When a sheet of MnBr2 (+1% biaxial strain in its plane) is calculated with PBEsol, the lowest optical phonon at the zone centre (negative if imaginary) is 86.56 cm⁻¹.

When Hg2PbP2 (space group #115) is calculated with PET-MAD-S 1.6 (machine-learned potential), the lowest optical phonon at the zone centre (negative if imaginary) is 35.18 cm⁻¹.

When L21 TiFe2Sn is calculated with PBEsol, the lowest optical phonon at the zone centre (negative if imaginary) is 236.1 cm⁻¹.

When a freestanding sheet of MoSeTe is calculated with PBEsol, the lowest optical phonon at the zone centre (negative if imaginary) is 137.6 cm⁻¹.

We ran r2SCAN on NaNbS3 (space group #161) and found that its lowest optical phonon at the zone centre (negative if imaginary) is 67.28 cm⁻¹.

We ran revPBE+D3(BJ) on Cd2HgSeTe2 (space group I-4m2) and found that its lowest optical phonon at the zone centre (negative if imaginary) is 11.91 cm⁻¹.

When BaPd2Sb2 (space group P4/mmm) is calculated with rev-vdW-DF2, the lowest optical phonon at the zone centre (negative if imaginary) is 25.13 cm⁻¹.

When TiSi3C4 (space group #156) is calculated with GFN1-xTB (tight binding), the lowest optical phonon at the zone centre (negative if imaginary) is 106.1 cm⁻¹.

When IrSi2 (space group Fm-3m) (+2.4% uniaxial strain along [001], other dimensions held) is calculated with PBEsol, the lowest optical phonon at the zone centre (negative if imaginary) is 252.2 cm⁻¹.

When InYAl2N4 (space group #111) is calculated with PET-OMat-S (machine-learned potential), the lowest optical phonon at the zone centre (negative if imaginary) is 129.5 cm⁻¹.

We ran PET-MAD-S 1.6 (machine-learned potential) on niobium phosphide (NbP) (space group #109) (+1% (100) biaxial strain) and found that its lowest optical phonon at the zone centre (negative if imaginary) is 172.3 cm⁻¹.

We ran PBE+D3(BJ) on LiCuBr2 (space group #115) ((001) in-plane biaxial strain of +1.5%, no out-of-plane cell relaxation) and found that its lowest optical phonon at the zone centre (negative if imaginary) is 71.63 cm⁻¹, its mean electronic relative permittivity is 3.996 and its long-wavelength refractive index (mean over directions) is 1.999.

When a freestanding sheet of gallium selenide (GaSe) (uniaxial Δa/a_0 = +0.5%, with a the shortest lattice vector) is calculated with PBE, the lowest optical phonon at the zone centre (negative if imaginary) is 55.48 cm⁻¹.

We ran PBEsol on LiH (space group Fm-3m) (-3% biaxial strain in the (111) plane, other dimensions held) and found that its lowest optical phonon at the zone centre (negative if imaginary) is 689.3 cm⁻¹ and its mean electronic relative permittivity is 4.857. Experimentally, unstrained LiH (Fm-3m) has an electronic permittivity of 3.6 (table mostly at 300 K).

We ran PBEsol on InLiO (space group P4/mmm) (-2.25% biaxial strain in the (001) plane) and found that its lowest optical phonon at the zone centre (negative if imaginary) is 89.77 cm⁻¹.

We ran MACE-MPA-0 (machine-learned potential) on ordered In0.5Ga0.5P (space group #156) (-0.8% (0001) biaxial strain) and found that its lowest optical phonon at the zone centre (negative if imaginary) is 68.24 cm⁻¹.